anisotropic Eliashberg theory in r2SCAN predicts that ScZr5N6 in C2/m has a r2SCAN superconducting critical temperature from the anisotropic Eliashberg equations with any spin–orbit coupling (SOC) correction applied of 7.8 K.

anisotropic Eliashberg theory in r2SCAN predicts that Zr2GaN in P63/mmc has a r2SCAN superconducting critical temperature from the anisotropic Eliashberg equations with any spin–orbit coupling (SOC) correction applied of 1.2 K.

anisotropic Eliashberg theory in r2SCAN gives hexagonal BaCuGa in #194 (spin-orbit: if heavy) a r2SCAN superconducting critical temperature from the anisotropic Eliashberg equations with any spin–orbit coupling (SOC) correction applied of 2.4 K.

anisotropic Eliashberg theory in r2SCAN predicts that cubic Zr$_2$TcRu in #225 has a r2SCAN superconducting critical temperature from the anisotropic Eliashberg equations with any spin–orbit coupling (SOC) correction applied of 0.0 K.

anisotropic Eliashberg theory in r2SCAN predicts that Ni3RuSi2 in P21/m (spin-orbit: if heavy) has a r2SCAN superconducting critical temperature from the anisotropic Eliashberg equations with any spin–orbit coupling (SOC) correction applied of 0.0 K.

anisotropic Eliashberg theory in r2SCAN gives orthorhombic Zr$_3$AlO in #63 a r2SCAN superconducting critical temperature from the anisotropic Eliashberg equations with any spin–orbit coupling (SOC) correction applied of 0.5 K.

anisotropic Eliashberg theory in r2SCAN predicts that tetragonal ZrPd$_2$Cu in #139 has a r2SCAN superconducting critical temperature from the anisotropic Eliashberg equations with any spin–orbit coupling (SOC) correction applied of 0.0 K.

anisotropic Eliashberg theory in r2SCAN predicts that monoclinic SrRuSi$_2$ in #11 has a r2SCAN superconducting critical temperature from the anisotropic Eliashberg equations with any spin–orbit coupling (SOC) correction applied of 0.0 K.

anisotropic Eliashberg theory in r2SCAN gives hexagonal CaNi$_6$Si$_4$ in #187 a r2SCAN superconducting critical temperature from the anisotropic Eliashberg equations with any spin–orbit coupling (SOC) correction applied of 0.0 K.

anisotropic Eliashberg theory in r2SCAN gives Nb in Im-3m a r2SCAN superconducting critical temperature from the anisotropic Eliashberg equations with any spin–orbit coupling (SOC) correction applied of 16.8 K.

anisotropic Eliashberg theory in r2SCAN predicts that rhombohedral BaCa$_6$Mg$_6$ in #160 (spin-orbit: if heavy) has a r2SCAN superconducting critical temperature from the anisotropic Eliashberg equations with any spin–orbit coupling (SOC) correction applied of 0.0 K.

anisotropic Eliashberg theory in r2SCAN predicts that tetragonal LaZnAl$_3$ in #107 has a r2SCAN superconducting critical temperature from the anisotropic Eliashberg equations with any spin–orbit coupling (SOC) correction applied of 0.0 K.

anisotropic Eliashberg theory in r2SCAN predicts that La2Ga2Se in R-3m has a r2SCAN superconducting critical temperature from the anisotropic Eliashberg equations with any spin–orbit coupling (SOC) correction applied of 0.0 K.

anisotropic Eliashberg theory in r2SCAN gives monoclinic ZrNb$_5$C$_4$ in #12 a r2SCAN superconducting critical temperature from the anisotropic Eliashberg equations with any spin–orbit coupling (SOC) correction applied of 0.9 K.

anisotropic Eliashberg theory in r2SCAN predicts that cubic NiCu$_7$ in #225 has a r2SCAN superconducting critical temperature from the anisotropic Eliashberg equations with any spin–orbit coupling (SOC) correction applied of 0.0 K.

anisotropic Eliashberg theory in r2SCAN gives orthorhombic Sr$_2$ZnSi$_3$ in #69 a r2SCAN superconducting critical temperature from the anisotropic Eliashberg equations with any spin–orbit coupling (SOC) correction applied of 7.8 K.

anisotropic Eliashberg theory in r2SCAN predicts that monoclinic Y$_8$P$_4$S$_3$ in #12 has a r2SCAN superconducting critical temperature from the anisotropic Eliashberg equations with any spin–orbit coupling (SOC) correction applied of 0.1 K.

anisotropic Eliashberg theory in r2SCAN gives orthorhombic Rb$_2$Ag$_2$Zn in #71 (spin-orbit: if heavy) a r2SCAN superconducting critical temperature from the anisotropic Eliashberg equations with any spin–orbit coupling (SOC) correction applied of 0.4 K.

anisotropic Eliashberg theory in r2SCAN predicts that orthorhombic Tb$_3$P$_2$S in #71 has a r2SCAN superconducting critical temperature from the anisotropic Eliashberg equations with any spin–orbit coupling (SOC) correction applied of 0.0 K.

anisotropic Eliashberg theory in r2SCAN gives tetragonal Sc$_4$AsS$_3$ in #139 a r2SCAN superconducting critical temperature from the anisotropic Eliashberg equations with any spin–orbit coupling (SOC) correction applied of 2.0 K.

anisotropic Eliashberg theory in r2SCAN gives osbornite (TiN) a r2SCAN superconducting critical temperature from the anisotropic Eliashberg equations with any spin–orbit coupling (SOC) correction applied of 12.1 K.

anisotropic Eliashberg theory in r2SCAN gives orthorhombic NbCuSi in #62 (spin-orbit: if heavy) a r2SCAN superconducting critical temperature from the anisotropic Eliashberg equations with any spin–orbit coupling (SOC) correction applied of 0.0 K.

anisotropic Eliashberg theory in r2SCAN gives hexagonal ScS in #194 a r2SCAN superconducting critical temperature from the anisotropic Eliashberg equations with any spin–orbit coupling (SOC) correction applied of 0.0 K.

anisotropic Eliashberg theory in r2SCAN predicts that Ti4AlC3 in P63/mmc has a r2SCAN superconducting critical temperature from the anisotropic Eliashberg equations with any spin–orbit coupling (SOC) correction applied of 0.0 K.

anisotropic Eliashberg theory in r2SCAN predicts that monoclinic Sc$_5$CO$_5$ in #12 has a r2SCAN superconducting critical temperature from the anisotropic Eliashberg equations with any spin–orbit coupling (SOC) correction applied of 0.0 K.

anisotropic Eliashberg theory in r2SCAN gives hexagonal Zr$_3$Mo$_3$P$_2$N in #189 a r2SCAN superconducting critical temperature from the anisotropic Eliashberg equations with any spin–orbit coupling (SOC) correction applied of 0.8 K.

anisotropic Eliashberg theory in r2SCAN gives hexagonal AlB$_2$ in #191 a r2SCAN superconducting critical temperature from the anisotropic Eliashberg equations with any spin–orbit coupling (SOC) correction applied of 4.2 K.

anisotropic Eliashberg theory in r2SCAN predicts that tetragonal CaPd$_4$Ge$_2$ in #136 has a r2SCAN superconducting critical temperature from the anisotropic Eliashberg equations with any spin–orbit coupling (SOC) correction applied of 0.4 K.

anisotropic Eliashberg theory in r2SCAN gives cubic MoSi in #198 a r2SCAN superconducting critical temperature from the anisotropic Eliashberg equations with any spin–orbit coupling (SOC) correction applied of 11.5 K.

anisotropic Eliashberg theory in r2SCAN predicts that monoclinic Y$_4$NiS$_3$ in #13 has a r2SCAN superconducting critical temperature from the anisotropic Eliashberg equations with any spin–orbit coupling (SOC) correction applied of 0.0 K.

anisotropic Eliashberg theory in r2SCAN predicts that Sr4GaSi3 in Amm2 (spin-orbit: if heavy) has a r2SCAN superconducting critical temperature from the anisotropic Eliashberg equations with any spin–orbit coupling (SOC) correction applied of 0.0 K.

anisotropic Eliashberg theory in r2SCAN gives inverse perovskite Sc$_3$InN a r2SCAN superconducting critical temperature from the anisotropic Eliashberg equations with any spin–orbit coupling (SOC) correction applied of 0.0 K.